Calculations on an atomically thin sheet of GaTe (in-plane strain: +1%, biaxial) with GGA-PBEsol yield a hole mass (harmonic mean over directions) of 1.774 m_e, an energy relative to the unstrained cell of 1.388 meV/atom and a mean in-plane stress, positive in tension of 0.728 N/m.
With LDA, we obtain for GeSi2O6 (C222) ((100) biaxial strain, ε = -1%) (remark: doubtful) a hole mass (harmonic mean over directions) of 2.618 m_e.
Calculations on Mg3CdO4 (Cm) with GLLB-SC yield a hole mass (harmonic mean over directions) of 2.824 m_e.
Calculations on Li5PS4Cl2 (Amm2) (ε = +1.5% along [010], all other strain components zero) with GGA-PBE (remark: doubtful) yield a hole mass (harmonic mean over directions) of 1.627 m_e.
Calculations on InAl3N4 (P3m1) with LDA yield a hole mass (harmonic mean over directions) of 0.721 m_e.
Calculations on AgLaO2 (R-3m) (using the KLaO2 cell parameters) with GGA-PBE yield a hole mass (harmonic mean over directions) of 0.971 m_e.
With GGA-PBE, we obtain for Ca2TiSnO6 (P4/mmm) (remark: doubtful) a hole mass (harmonic mean over directions) of 1.162 m_e.
Calculations on Tl2SrPbI6 (C2/m) (-4.5% biaxial strain in the (001) plane, other dimensions held) with r²SCAN yield a hole mass (harmonic mean over directions) of 1.108 m_e, an energy relative to the unstrained cell of 26.11 meV/atom and a mean in-plane stress, positive in tension of -2.374 GPa.
With r²SCAN, we obtain for InAlAsCl (R3m) a hole mass (harmonic mean over directions) of 0.775 m_e.
Calculations on γ-CuI ((111) biaxial strain, ε = +1%) with GFN1-xTB (tight binding) yield a hole mass (harmonic mean over directions) of 0.866 m_e, an energy relative to the unstrained cell of 1.673 meV/atom and a mean in-plane stress, positive in tension of 0.886 GPa. As measured, unstrained CuI (γ, F-43m) has a hole mass of 1.4 m_e.
With GGA-PBEsol, we obtain for LiGaSiO4 (C2/m) (under an applied pressure of 4 GPa) a hole mass (harmonic mean over directions) of 1.589 m_e.
With GGA-PBEsol, we obtain for Sc2InAlN4 (C2/m) (remark: doubtful: the k-points may have missed a band edge, or a crossing of bands) a hole mass (harmonic mean over directions) of 0.646 m_e.
Calculations on PbZrS3 (Pnma) ((010) biaxial strain, ε = -1.2%) with GGA-PBE yield a hole mass (harmonic mean over directions) of 0.839 m_e, an energy relative to the unstrained cell of 1.353 meV/atom and a mean in-plane stress, positive in tension of -0.631 GPa.
Calculations on Pb4SeSTe2 (P2/m) with r²SCAN (remark: doubtful) yield a hole mass (harmonic mean over directions) of 0.115 m_e.
Calculations on beta-Ge3N4 (P63/m) (+2.25% uniaxial strain along [1-100]) with GLLB-SC (remark: doubtful) yield a hole mass (harmonic mean over directions) of 8.709 m_e.
With r²SCAN, we obtain for Mg2C2O3Te3 (C2) (remark: doubtful) a hole mass (harmonic mean over directions) of 0.347 m_e.
Calculations on W2Se3Te (P-3m1) (P-3m1 chemical order, 24% hetero-pairs) with PBE+D3(BJ) yield a hole mass (harmonic mean over directions) of 1.356 m_e and an energy relative to the P3m1 order with 6% unlike pairs of 1.048 meV/atom.
Calculations on Bi2Te3 (R-3m) with PBE+D3(BJ) (remark: doubtful: the gap is so narrow that the bands may be inverted) yield a hole mass (harmonic mean over directions) of 0.066 m_e. As measured, Bi2Te3 (R-3m) has a hole mass of 0.21 m_e (300 K).
Calculations on BaPbHf2O6 (P4/mmm) ((001) biaxial strain, ε = -0.8%) with vdW-DF (remark: doubtful) yield a hole mass (harmonic mean over directions) of 1.553 m_e.
Calculations on β-MgCl2 ((0001) biaxial strain, ε = +0.5%) with r²SCAN yield a hole mass (harmonic mean over directions) of 1.303 m_e.
Calculations on NaYC2O6 (C2) with GGA-PBE (remark: doubtful) yield a hole mass (harmonic mean over directions) of 3.711 m_e.
Calculations on SiGe (P-3m1) with GFN1-xTB (tight binding) yield a hole mass (harmonic mean over directions) of 0.244 m_e.
With mBJ, we obtain for Sr2Ta2O7 (Fd-3m) a hole mass (harmonic mean over directions) of 1.752 m_e.
Calculations on 3C-AlN with GGA-PBEsol (remark: doubtful) yield a hole mass (harmonic mean over directions) of 0.646 m_e.